Simulation summary

Calculations on Ni substituting for Rh in Rh in Fm-3m (1 in 27) with PET-OMat-S (machine-learned potential) yield an energy of substitution of 0.22 eV.
With mBEEF, we obtain for a substitutional Sn impurity at the Pd site in GaCuPdO4 in Imma, no. 74 (1 in every 4 substituted) (remark: doubtful: it includes the strain energy of another functional's geometry) an energy of substitution of -2.67 eV.